First-principles data

| Crystal | Space group | System | Theory | Remark | Electron work function [eV] |
|---|---|---|---|---|---|
| tetragonal SnHfSc(1 0 0) | P4/nmm | 6.3-Å-thick slab | DFT-HSE06 | - | 3.7 |
| orthorhombic Co<sub>5</sub>Fe(0 1 0) | Cmmm | 10.5-Å-thick slab | DFT-HSE06 | - | 4.1 |
| GaAu<sub>4</sub>Hf | - | film, in (100) orientation,, ~7 Å slab cut parallel to {110} of the tetragonal parent structure, with Ag occupying the outermost Au sites | DFT-HSE06 | - | 4.6 |
| tetragonal Ga<sub>5</sub>CoRh<sub>4</sub>(1 1 0) | P4/mmm | 6.3-Å-thick slab | DFT-HSE06 | doubtful | 4.6 |